Within r2SCAN meta-GGA, LaFe$_2$Al$_2$B (P4/mmm) is found to have a formation energy from the elements of -0.29 eV per atom.
AgBr$_4$Cl (P$\bar{1}$) was studied in r2SCAN+rVV10, where its formation energy from the elements equals -0.16 eV per atom.
Within r2SCAN meta-GGA, V$_3$Fe$_3$C (Fd$\bar{3}$m) is found to have a formation energy from the elements of -0.21 eV per atom.
Within r2SCAN meta-GGA, Ni$_9$Ge$_2$Si (P4/mmm) is found to have a formation energy from the elements of -0.31 eV per atom.
W$_3$Te$_4$S$_2$ (P3m1) was studied in r2SCAN+rVV10, where its formation energy from the elements equals -0.27 eV per atom.
LiHoS$_2$ (R$\bar{3}$m) was studied in r2SCAN meta-GGA, where its formation energy from the elements equals -2.13 eV per atom.
CaAuSi (Imm2) was studied in r2SCAN meta-GGA, where its formation energy from the elements equals -0.74 eV per atom.
Cu$_3$Au$_{12}$Al (P4/mmm) was studied in r2SCAN meta-GGA, where its formation energy from the elements equals -0.06 eV per atom.
Within r2SCAN+rVV10, Tl$_4$AgSn$_3$Br$_{12}$ (Im$\bar{3}$m) is found to have a formation energy from the elements of -0.75 eV per atom.
Fr$_2$Rh$_3$S$_4$ (Fmmm) was studied in r2SCAN+rVV10, where its formation energy from the elements equals -0.82 eV per atom.
Within r2SCAN+U, Sr$_3$LaFe$_2$O$_8$ (Amm2) is found to have a formation energy from the elements of -2.71 eV per atom.
Within r2SCAN+rVV10, CeAgH$_2$Br$_8$ (P$\bar{1}$) is found to have a formation energy from the elements of -0.87 eV per atom.
Within r2SCAN meta-GGA, CoRh$_4$ZnGa$_2$ (P4/mmm) is found to have a formation energy from the elements of -0.53 eV per atom.
Mg$_3$Rh$_2$Zn (Cmmm) was studied in r2SCAN meta-GGA, where its formation energy from the elements equals -0.41 eV per atom.
Fe$_5$ZnAl$_6$ (Cmmm) was studied in r2SCAN meta-GGA, where its formation energy from the elements equals -0.18 eV per atom.
Rb2LiFeAs2 (Ibam) was studied in r2SCAN+rVV10, where its formation energy from the elements equals -0.56 eV per atom.
Within r2SCAN meta-GGA, La$_2$Cu$_5$Zn (Cmcm) is found to have a formation energy from the elements of -0.16 eV per atom.
Rb2CoI4 (P21/m) was studied in r2SCAN+U+rVV10, where its formation energy from the elements equals -1.13 eV per atom.
Within r2SCAN meta-GGA, RuAgZn (P4/nmm) is found to have a formation energy from the elements of -0.05 eV per atom.
Within r2SCAN+U, Ag2CoGaF7 (Imma) is found to have a formation energy from the elements of -2.15 eV per atom.
Pr$_2$Zr$_2$O$_5$Se$_2$ (I4/mmm) was studied in r2SCAN meta-GGA, where its formation energy from the elements equals -3.28 eV per atom.
Within r2SCAN+U+rVV10, Cs$_2$InTiI$_6$ (C2/m) is found to have a formation energy from the elements of -1.19 eV per atom.
Within r2SCAN meta-GGA, CuS$_2$ (R$\bar{3}$m) is found to have a formation energy from the elements of -0.15 eV per atom.
La$_3$Ir$_7$Zn$_2$ (R$\bar{3}$m) was studied in r2SCAN meta-GGA, where its formation energy from the elements equals -0.68 eV per atom.
Within r2SCAN meta-GGA, A15 Nb$_3$Ga is found to have a formation energy from the elements of -0.24 eV per atom.
La2YFeBi (P4/mmm) was studied in r2SCAN+rVV10, where its formation energy from the elements equals -0.37 eV per atom.
Within r2SCAN meta-GGA, Mg$_6$PtAu$_2$ (Immm) is found to have a formation energy from the elements of -0.52 eV per atom.
Y3Co4 (Immm) was studied in r2SCAN meta-GGA, where its formation energy from the elements equals -0.10 eV per atom.
Within r2SCAN meta-GGA, NiPd$_2$Cu (Fm$\bar{3}$m) is found to have a formation energy from the elements of -0.02 eV per atom.
RbPaCl$_{14}$ (P1) was studied in r2SCAN+rVV10, where its formation energy from the elements equals -1.12 eV per atom.
ScMgRh$_4$ (F$\bar{4}$3m) was studied in r2SCAN meta-GGA, where its formation energy from the elements equals -0.53 eV per atom.
Ta$_4$Cr$_3$Fe (Pmmm) was studied in r2SCAN meta-GGA, where its formation energy from the elements equals 0.04 eV per atom.